cubic LiZrRhSi in F-43m; MACE-MPA-0+D3(BJ) (machine-learned potential); lowest optical phonon at the zone centre (negative if imaginary): 183.9 cm⁻¹
orthorhombic CoNi7B4 in Amm2; SevenNet-0 (machine-learned potential); lowest optical phonon at the zone centre (negative if imaginary): 85.20 cm⁻¹
monoclinic FePd2Ni in P2/m; EAM (force field); lowest optical phonon at the zone centre (negative if imaginary): 76.07 cm⁻¹
tetragonal Hf4MnPd3 in P4/mmm; PET-OMat-S (machine-learned potential); lowest optical phonon at the zone centre (negative if imaginary): 39.96 cm⁻¹
monoclinic Zr3Ta5N6 in C2/m; PET-OMat-S (machine-learned potential); lowest optical phonon at the zone centre (negative if imaginary): 68.25 cm⁻¹
monoclinic C8H18N2O4 in C2/m, at 1 GPa; HSE06+D3(BJ); lowest optical phonon at the zone centre (negative if imaginary): -118.2 cm⁻¹
rhombohedral Sr3Bi2Se6 in R-3m; MACE-MPA-0+D3(BJ) (machine-learned potential); lowest optical phonon at the zone centre (negative if imaginary): 26.48 cm⁻¹
C2H8IN in C2/m; rVV10; lowest optical phonon at the zone centre (negative if imaginary): 41.28 cm⁻¹
tetragonal PtAg3 in I4/mmm; PBEsol; lowest optical phonon at the zone centre (negative if imaginary): 116.4 cm⁻¹
orthorhombic CH4N2O in P21212, at 0.5 GPa; HSE06+D3(BJ); lowest optical phonon at the zone centre (negative if imaginary): 106.8 cm⁻¹
rhombohedral CaCu2Ga in R-3m; MACE-MPA-0 (machine-learned potential); lowest optical phonon at the zone centre (negative if imaginary): 58.86 cm⁻¹
tetragonal CsKCa2P2 in P4mm; LDA+SOC; lowest optical phonon at the zone centre (negative if imaginary): 52.01 cm⁻¹